First-principles data

Within RPBE on r2SCAN geometries, Ti solute in HfN (hafnium mononitride) (space group Fm-3m) (rich limits set by the pure elements or spontaneous vacancies, ignoring other compounds) (remark: the same calculation in r2SCAN missed its lab check) is found to have an equilibrium activation energy of diffusion by Hf vacancies, from its most stable site (Hf-rich) of 4.58 eV and an equilibrium activation energy of diffusion by Hf vacancies, from its most stable site (N-rich) of 3.82 eV. Cu solute in HfC (hafnium monocarbide) (space group Fm-3m) (rich limits set by the pure elements or spontaneous vacancies, ignoring other compounds) was studied in RPBE on r2SCAN geometries (remark: the same calculation in r2SCAN missed its lab check; this route is in doubt), where its equilibrium activation energy of diffusion by Hf vacancies, from its most stable site (Hf-rich) equals 13.15 eV and its equilibrium activation energy of diffusion by Hf vacancies, from its most stable site (C-rich) equals 9.79 eV.